First-principles data

Crystal & Space group & Method & Formation energy from the elements [eV atom⁻¹] \\
\hline
Cs3K3TeS2Se3 & No. 146 & PET-MAD-S 1.6 (machine-learned potential) & -1.1 \\
zirconium tantalum aluminum carbide (Zr3Ta2AlC2) & No. 156 & SevenNet-0 (machine-learned potential) & -0.5 \\
intermetallic Sc2Ni2Pb & No. 71 & PET-OMat-S (machine-learned potential) & -0.4 \\
KTlTe2 & I4/mcm & HSE06 & -0.6 \\